MgCu₂SiSeTe₃ (space group Cm) | DFT-LDA | computed band gap Eg 0.5 eV
B2 ZnMn (space group Pm-3m), on the lattice of TaMn | GGA-PBEsol (remark: without LO-TO splitting) | highest optical phonon frequency at Γ 210 cm⁻¹